{"formula": "ZrMo2O8", "sg": "C2/m, no. 12", "case": "substitutional Ta on the Mo site (Ta(Mo)), site fraction 1/8", "xc": "r2SCAN+rVV10", "remark": "doubtful: the cells may differ in a second way, such as a distortion that only some of them made, so their differences needn't come from the stated change", "substitution energy [eV]": -0.3}